Calculated properties

With r2SCAN meta-GGA, we obtain for a random alloy of Fe0.75Cr0.25 in Im-3m (remark: One of its two starts of the spins gave no result, and may have been far lower, so its energies are only upper limits) an energy of mixing of 110.6 meV per atom, a regular-solution interaction parameter of 0.590 eV per shared site, a spin magnetisation per atom of 1.62 μ_B/atom, a ρ of 7.65 g cm⁻³ and a V/V_Vegard − 1 of -1.3 %.
With r2SCAN meta-GGA, we obtain for a self-trapped electron polaron in CaFNSr in R3m (remark: no self-trapped carrier was found) a stabilisation energy of the self-trapped state of 0.00 eV.